Computed values

Σ3 (77-5)/(-1 -1 11)[1-10] asymmetric tilt grain boundary in rock-salt TiN
functional: r2SCAN
nearest-neighbour N–N spacing (minimum): 2.63 Å
nearest-neighbor N-Ti distance (shortest): 1.95 Å
nearest-neighbour Ti–Ti spacing (minimum): 2.80 Å